Computed values

DFT (LDA) gives the rubidium magnesium chromium iodide RbMgCrI6 (#149) a maximum local spin moment of 2.822 Bohr magnetons.